Computed values

formula  space group  theory  spread of the onset of absorption between polarisations [eV]  electronic permittivity by independent particles  absorption coefficient at 589 nm [per μm]  limiting solar efficiency of a film 30 nm thick [%]
TiVO3  R32  r2SCAN+U with independent particles and r2SCAN+U's gap  0.03  12.41  39.89  16.0
CaYCrTcO6  No. 4  r2SCAN+U with independent particles and r2SCAN+U's gap  0.11  5.69  0.00  3.1